SevenNet-l3i5 (machine-learned potential) gives YLuSiGeO7 (P1) a volume of 13.6 Å³/atom.
r2SCAN meta-GGA gives anti-K2NiF4-type Ca4P2O a volume of 21.6 Å³/atom.